Within r²SCAN, IrZnSn4 in C2/m is found to have a plasma energy ħω_p of 4.07 eV, an rms electron group velocity at EF of 5.66 ×10⁵ m/s, a resistivity–mean free path product (ρλ) of 18.6 ×10⁻¹⁶ Ω m², a ħω_p,min of 2.63 eV, a largest principal value of ωp of 5.76 eV and a product of resistivity and electron mean free path along the most favourable axis of 10.4 ×10⁻¹⁶ Ω m².